{"formula": "dissociative electron attachment to gas-phase SnH(OH)2 forming OH⁻ and SnH(OH)", "xc": "CCSD(T)//ωB97X-D3(BJ)", "remark": "not checked against measurements", "thermodynamic energy threshold E_thr at 0 K [eV]": 0.59}
{"formula": "dissociative electron ionisation of an isolated HfFCl molecule into HfF⁺, atomic chlorine and 2 outgoing electrons", "xc": "B2GP-PLYP-D3(BJ)//ωB97X-D3(BJ)", "remark": "not checked against measurements", "thermodynamic energy threshold E_thr at 0 K [eV]": 12.21}
{"formula": "gas-phase dissociative electron attachment e⁻ + ScMe2(OH) → ScMe(OH)⁻ + CH3", "xc": "B2GP-PLYP-D3(BJ)//ωB97X-D3(BJ)", "remark": "not checked against measurements", "thermodynamic energy threshold E_thr at 0 K [eV]": 2.19}
{"formula": "gas-phase dissociative electron attachment e⁻ + HfH(NMe2)2 → HfH(NMe2) + NMe2⁻", "xc": "r²SCAN-D4//ωB97X-D3(BJ)", "remark": "not checked against measurements; the spin-orbit correction may lower a closed shell slightly too much", "thermodynamic energy threshold E_thr at 0 K [eV]": 3.65}
{"formula": "the gas-phase ion-pair formation e⁻ + SeMeBr → SeBr⁻ + CH3⁺ + e⁻", "xc": "CCSD(T)//ωB97X-D3(BJ)", "remark": "not checked against measurements", "thermodynamic energy threshold E_thr at 0 K [eV]": 9.89}
{"formula": "ionizing collision of an electron with a free C3F3 molecule producing CFCCF + F⁺ + 2e", "case": "parent molecule: trifluoropropargyl radical", "xc": "B2GP-PLYP-D3(BJ)//ωB97X-D3(BJ)", "remark": "not checked against measurements; a ground state's spin is unsure", "thermodynamic energy threshold E_thr at 0 K [eV]": 21.93}
{"formula": "the gas-phase dissociative ionization e⁻ + GeH3(SiH3) → GeH2(SiH3)⁺ + H + 2 e⁻", "xc": "B2GP-PLYP-D3(BJ)//ωB97X-D3(BJ)", "remark": "not checked against measurements", "thermodynamic energy threshold E_thr at 0 K [eV]": 10.82}
{"formula": "ionizing collision of an electron with a free NbF2Cl molecule producing NbF2 + Cl⁺ + 2e", "xc": "CCSD(T)//ωB97X-D3(BJ)", "remark": "not checked against measurements", "thermodynamic energy threshold E_thr at 0 K [eV]": 17.23}